## bare InP(110), surface In atom (bonded to 3 P, and to Cl of the adsorbate; 0.2 Å below the adsorbate-free surface's top heavy atom) beside reacted SiH2Cl2 (split into ClH2Si (on P) and Cl (on In)), coverage 0.68 per nm²
r2SCAN ΔSCF on r2SCAN+rVV10 geometries results
remark: its lab check passed, but had no case like this; its calibration, in a metal, may not carry over; other products may be lower
In 3d5/2 core-level binding energy (CLBE, from the surface's pre-adsorption vacuum level, aligned to one measured peak): 449.30 eV

## rutile SnO₂(110) hydroxylated to 4.7 terminal OH and 4.7 bridging OH per nm², In atom (in CH3In; bonded to C, and to 4 O of the surface) of the adsorbed product of the step O-H* + O-InMe2* → (O)2InMe* + CH4 (earlier: InMe3 binds at O-H and loses Me as CH4), coverage 0.78 per nm²
HSE06 ΔSCF on r2SCAN+rVV10 geometries results
remark: its lab check passed, but had no case like this; its calibration, in a metal, may not carry over; the product may have lower forms
In 3d5/2 core-level binding energy (CLBE, from the surface's pre-adsorption vacuum level, aligned to one measured peak): 450.39 eV